DFT results

Calculations on a Se atom (bonded to 2 H, and to Hf of the surface) of intact adsorbed H2Se on HfO$_{2}$ (amorphous, 6.7 surface OH per nm²) (at a coverage of 0.84/nm²) with HSE06 ΔSCF on r2SCAN+rVV10 geometries (remark: its lab check passed, but had no case like this; one small patch, and a learned potential made the glass; its calibration, in a metal, may not carry over) yield an E$_{B}$(Se 3d5/2) (adsorbate-free surface E$_{vac}$ = 0, calibrated to one experimental line) of 61.08 eV.